compound	symmetry	system	theory	calculated energy gap [eV]	measured
ordered AlP₀.₄As₀.₆	#160	-	r2SCAN+rVV10	1.7	-
WAlO₄	#12	+1% equibiaxial strain in (010), other strain components zero	DD-r2SCANH	2.8	-
Ag₃Cu₂In	#187	-	DFT-PBEsol	0.0	-
ordered SnS₀.₂₅Se₀.₅Te₀.₂₅	#65	constrained to the Pb₄SSe₂Te lattice	LDA+U	0.0	-
SnSi2	P3m1	+3.6% biaxial strain in the (0001) plane	DFT-HSE06	0.3	-
BaMgAgGe₂	#119	-	HISS+SOC	0.0	-
Ba₂Al₂Se₅	#164	-	DD-r2SCANH	3.2	-
ordered Zn₀.₅Cd₀.₅Se₀.₂₅S₀.₇₅	#1	-	DFT-HSE06	2.1	-
AlBN2	Cm	+1% biaxial strain in the (100) plane	MN15	5.6	-
ordered In₀.₄Al₀.₆P	#119	constrained to the In₂Al₃As₅ lattice	DFT-HSE06	2.1	-
LaMoN3	Pmc21	-0.8% uniaxial strain along [010]	r2SCAN+SOC	0.9	-
RbScGeCl₆	#149	-1.5% (101̄0) biaxial strain	GW (G₀W₀@PBE)	5.8	-
Y₅Mg	#187	constrained to the Ca₅Mg lattice	DFT-HSE06	0.0	-
WMo2STe3Se2	Cm	-	DFT-HSE06	1.4	-
ScAuTe₂	#166	-	BLYP	0.4	-
zirconium(IV) selenide (ZrSe₂)	#194	-	DFT (LDA)	0.0	ZrSe2 (C6 (CdI2 type), P-3m1): optical gap = 1.2 eV (298 K)